Computed values

r²SCAN run on BaCaTe2 (R3m) finished: density = 4.731 g/cm³, mean distance to the nearest neighbour = 3.293 Å, lattice constant a = 4.654 Å, lattice constant c = 24.28 Å, mean distance from the Ca site to its 6 nearest neighbours = 3.238 Å
r²SCAN run on hexagonal ZrNbC (P-62m) finished: density = 7.668 g/cm³, mean distance to the nearest neighbour = 2.484 Å, lattice constant a = 6.531 Å, lattice constant c = 3.450 Å, mean distance from the Nb site to its 12 nearest neighbours = 2.719 Å
r²SCAN run on cubic Mn6InGaC2 (Fm-3m) finished: density = 6.854 g/cm³, mean distance to the nearest neighbour = 2.179 Å, lattice constant a = 8.050 Å, mean distance from In to its 12 nearest neighbours = 2.846 Å, mean distance from Ga to its 12 nearest neighbours = 2.846 Å
r²SCAN run on Nb5Sn (Cmmm) finished: density = 8.714 g/cm³, mean distance to the nearest neighbour = 2.845 Å, lattice constant a = 4.624 Å, lattice constant b = 13.79 Å, lattice constant c = 3.485 Å, mean distance from the Nb site to its first shell of neighbours = 3.051 Å